Simulation summary

Compound, Space group, Functional, Result, measured
wurtzite ZnSe, -, HSE06, calculated least direct gap 2.38 eV; density 5.17 g/cm³; energy above competing phases -537 meV/atom, "band gap 2.8 eV (wurtzite, 300 K, direct), density 5.26 g/cm³ (wurtzite, 300 K)"
CaGa₂O₂Se₂, No. 164, HSE06, calculated least direct gap 3.43 eV, -